Computed values

Crystal, Case, Method, Remark, Result
SiCl2I* → SiCl2* + I* on the Ni/Si-terminated NiSi(010) surface (lattice parameters b < a < c), -, rev-vdW-DF2, not checked against measurements, reaction energy (each species adsorbed separately) -0.80 eV
hydroxylated (101) face of α-cristobalite SiO2 with 4.9 OH nm⁻² present as single silanols, "band of the bend of OH bonded to Al and Si (one mode per cell) at the reacting site after the step O-SiMe3* + Al2Me6 → O-Al2Me5* + SiMe4 (earlier: SiMe3(NMe2) binds at O-H and loses NMe2 as HNMe2), cell area 1.6 nm²", PBEsol, such values missed their lab check in r2SCAN+rVV10; the product may have lower forms, harmonic wavenumber 1032 cm-1
monoclinic zirconia, "Sr_Zr–N_O center, charge +2, spin 1/2, on the O site with 3 Zr at a mean 2.09 Å, about C1 symmetry, nucleus: O with 4 Zr at 2.13 to 2.28 Å, 2.55 Å from the atom with the most spin", DD-PBE0 on HSE06 geometries, -, isotropic ¹⁷O hyperfine coupling a -9.21 MHz; axial ¹⁷O hyperfine coupling b (A∥ = a + 2b) -3.30 MHz; quadrupole coupling eQVzz/h of ¹⁷O -1.06 MHz; net spin on the atom (in its Voronoi cell) 0.019 electrons
pristine W(110), "surface W atom (bonded to H and 10 W; level with the adsorbate-free surface's top heavy atom; one of 2 alike) beside the adsorbed product of the step NH3 → NH2* + H* (NH3 dissociates at a bond to H), adsorbate coverage of 0.88 per nm²", r²SCAN on r²SCAN+rVV10 geometries, the product may have lower forms, "Bader charge of W (ground state) 0.13 e; Bader charge of W (with the core hole, counting its charge) -0.44 e"
monoclinic HfO2 with a fluorinated (001) face carrying bridging fluorine at an areal density of 7.6 nm⁻², "O atom (bonded to H and C, and to Hf of the surface; donating an H bond to O) of intact adsorbed EtOH, adsorbate coverage of 0.95 per nm²", PBEsol ΔSCF on r²SCAN+rVV10 geometries, "its lab check passed, but had no case like this; one of several forms of this termination; the surface is metastable, as it has a lower form", "core-level O 1s binding energy (from the vacuum level of the adsorbate-free surface, calibrated to one measured line) 539.11 eV; core-level O 1s binding-energy shift (relative to the substrate's own line) 2.60 eV"
cobalt diffusion along the Σ5 (310)[001] symmetric tilt grain boundary in fcc copper, -, RPBE, the same calculation in r2SCAN missed its lab check, energy of the substitutional Co above the most stable state of Co there 0.00 eV; energy of the pair of substitutional Co and a vacancy on Cu sites above the most stable state of Co there 0.58 eV; energy of the Co interstitial or interstitialcy above the most stable state of Co there 0.28 eV
cyclo[CCCCHCH] coadsorbed with 8.9 preadsorbed O atoms per nm² on Ru(10-15), surface cell area 1.35 nm², optB88-vdW//rev-vdW-DF2, "the same calculation in rev-vdW-DF2 missed its lab check on clean surfaces; the layer rearranges into a higher form than its reference, and a lower one may exist; the search may have missed a lower arrangement of the layer", formation energy (against CH4(g) and H2(g)) 6.96 eV; change in adsorption energy from the clean surface (positive if weaker) 1.39 eV
6-atom Sb cluster on β-Si3N4(10-10) with 4.5 NH2 and 4.5 NH per nm², "lowest total energy among the structures sampled, no cluster-surface reaction", HSE06+D3(BJ)//r²SCAN+rVV10, the same calculation in r2SCAN+rVV10 missed its lab check, binding energy per atom against isolated adatoms (positive if bound) 1.91 eV; binding energy per atom against free atoms (positive if bound) 2.50 eV; energy to split into adsorbed clusters of 4 and 2 atoms 0.87 eV